Simulation summary

| Compound | Symmetry | Functional | Average volume per atom [Å3/atom] |
|---|---|---|---|
| Y12Cu5In | Immm, orthorhombic | revTPSS | 25.2 |
| Pd2Ag2Al | I4/mmm, tetragonal | DFT-r2SCAN | 15.5 |